Formula; Space group; System; Functional; Result
NaAg₄Sb₂; R3̄m; -1.5% axial strain in the [11̄00] direction; rev-vdW-DF2; "density of states within about 0.2 eV of the Fermi level 0.308 states/eV per atom; energy relative to the unstrained cell 0.585 meV/atom; uniaxial stress, positive in tension -0.638 GPa"
WRuO₄; Cmmm; at 8 GPa; GGA-PBE; density of states within about 0.2 eV of the Fermi level 0.445 states/eV per atom
Mo2NbN3; P-6; -0.75% uniaxial strain along [0001]; GGA-PBEsol; "density of states within about 0.2 eV of the Fermi level 0.783 states/eV per atom; energy relative to the unstrained cell 0.999 meV/atom; uniaxial stress, positive in tension -3.462 GPa"
GeSiCSn; P3m1; -; GGA-PBEsol; density of states within about 0.2 eV of the Fermi level 0.216 states/eV per atom